{"compound": "GaNi2As", "space_group": "Pmn21", "system": "(012) facet, without spin polarization", "method": "r2SCAN", "surface energy per unit area [J/m^2]": 1.28}
{"compound": "Y13Tm3O24", "space_group": "P1", "method": "r2SCAN", "mass per unit volume [g/cm3]": 5.76, "E_compound − E_competing phases [meV/atom]": 2}
{"compound": "Au2Bi2YEuCeCaO12", "space_group": "P1", "method": "a learned potential, on a structure that the potential relaxed and DFT didn't", "equilibrium volume V_0 from ML force field relaxation only (no DFT relaxation) [Å³ per atom]": 14.13, "MLIP formation energy (MLIP-relaxed structure, no DFT relaxation) [eV per atom]": -2.180, "MLP-predicted formation energy with respect to competing phases for a structure relaxed by the MLP only, without DFT [meV/atom]": 67}
{"compound": "Zr2HfC", "space_group": "I4/mmm", "method": "r2SCAN", "formation energy [eV per atom]": -0.43}
{"compound": "Cs2NiFeO4", "space_group": "R-3", "method": "r²SCAN+U", "mass per unit volume [g/cm3]": 5.08, "E_compound − E_competing phases [meV/atom]": 39}
{"compound": "ZrK2Cl3F3", "space_group": "P-3", "method": "r2SCAN", "net magnetic moment μ [μ_B/atom]": 0.00}
{"compound": "Rh2SiSe5", "space_group": "P-1", "method": "r²SCAN+rVV10", "calculated minimum vertical gap between the valence and conduction bands [eV]": 0.20}
{"compound": "NiBaC", "space_group": "P-3m1", "method": "r2SCAN", "formation energy [eV per atom]": -0.09}
{"compound": "HfTi5N4", "space_group": "C2/m", "method": "r2SCAN", "formation energy [eV per atom]": -1.60}
{"compound": "FeCsSe2", "space_group": "C2/c", "system": "(11-1) facet", "method": "r²SCAN+rVV10", "surface energy per unit area [J/m^2]": 0.41}
{"compound": "VHf4O8", "space_group": "Pmmn", "method": "r2SCAN", "largest atom-resolved magnetic moment [Bohr magnetons]": 1.54, "net magnetization [T]": 0.00, "modulus of the electron spin polarization P(E_F) [%]": 0.00, "energy of the lowest non-ferromagnetic order relative to the ferromagnetic state [meV per magnetic atom]": -187}
{"compound": "TcMn4Os5", "space_group": "P4/mmm", "method": "r2SCAN", "calculated VBM–CBM gap [eV]": 0.00}
{"compound": "Sn2AlCuO6", "space_group": "P42/mnm", "method": "r²SCAN+rVV10", "mass per unit volume [g/cm3]": 6.38, "E_compound − E_competing phases [meV/atom]": 295, "cohesive energy (E_coh) [eV per atom]": 5.00, "N(E_F) [per eV per atom]": 0.10}
{"compound": "WNb6Ti2HfSe16", "space_group": "P-6m2", "method": "r²SCAN+rVV10", "net magnetic moment μ [μ_B/atom]": 0.00}
{"compound": "MoInZn2O5", "space_group": "R3m", "method": "r²SCAN+U", "V/N [Å³ per atom]": 12.7}
{"compound": "Mn7C", "space_group": "C2/m", "method": "r2SCAN", "largest atom-resolved magnetic moment [Bohr magnetons]": 3.72, "net magnetization [T]": 0.00, "modulus of the electron spin polarization P(E_F) [%]": 0.00}
{"compound": "CoZnAg2S3", "space_group": "P1", "method": "r²SCAN+rVV10", "formation energy [eV per atom]": -0.39}
{"compound": "ZnHf", "space_group": "Pm-3m", "method": "r2SCAN", "V/N [Å³ per atom]": 17.6}
{"compound": "Zn2GaO6N", "space_group": "P-3", "method": "r²SCAN+rVV10", "formation energy [eV per atom]": -1.27}
{"compound": "Ta3CN", "space_group": "P3m1", "system": "(10-12) facet", "method": "r2SCAN", "surface energy per unit area [J/m^2]": 2.41}
{"compound": "V6AsP", "space_group": "F4132", "method": "r2SCAN", "net magnetic moment μ [μ_B/atom]": 0.00}
{"compound": "SnIr6Sc", "space_group": "Fm-3m", "method": "r2SCAN", "net magnetic moment μ [μ_B/atom]": 0.00}
{"compound": "V4(BO4)(PO4)", "space_group": "F-43m", "method": "r²SCAN+U", "V/N [Å³ per atom]": 9.3}
{"compound": "LiGaS2", "space_group": "Pca21", "system": "(010) surface", "method": "r2SCAN", "VBM depth below vacuum [eV]": 6.61}
{"compound": "Sc2NiSbO6", "space_group": "P1", "method": "r²SCAN+U+rVV10", "largest atom-resolved magnetic moment [Bohr magnetons]": 1.70, "net magnetization [T]": 0.00, "energy of the lowest non-ferromagnetic order relative to the ferromagnetic state [meV per magnetic atom]": -9}
{"compound": "Fe10CoMg4O20", "space_group": "I41/a", "method": "HSE06", "formation energy [eV per atom]": -1.98}
{"compound": "AlCo2W3", "space_group": "P4/mmm", "method": "r2SCAN", "remark": "the magnetic order is undecided", "net magnetic moment μ [μ_B/atom]": 0.31}
{"compound": "Cu3LaSb2", "space_group": "P21/m", "method": "r²SCAN+rVV10", "V/N [Å³ per atom]": 20.3}
{"compound": "NiCo3", "space_group": "Pm-3m", "system": "u: 7.6, double counting: fixed, bands: r2scan, kelvin: 600", "method": "r²SCAN+DMFT at 600 K with U = 7.6 eV and a fixed double counting, paramagnetic", "paramagnetic DMFT band gap [eV]": 0.0, "max. long-lived local moment m_z (DMFT, PM phase) [Bohr magnetons]": 0.77, "largest single-axis instantaneous local moment from dynamical mean-field theory [Bohr magnetons]": 1.59}
{"compound": "WTi2CoN5", "space_group": "Cm", "method": "HSE06", "remark": "the magnetic order is undecided", "largest atom-resolved magnetic moment [Bohr magnetons]": 1.03, "net magnetization [T]": 0.00, "energy of the lowest non-ferromagnetic order relative to the ferromagnetic state [meV per magnetic atom]": -4}
{"compound": "GaAg3I6", "space_group": "C2", "method": "r2SCAN", "formation energy [eV per atom]": -0.42}
{"compound": "V3MoO6", "space_group": "R3", "method": "r²SCAN+U", "shear modulus [GPa]": 62, "modulus of elasticity [GPa]": 170}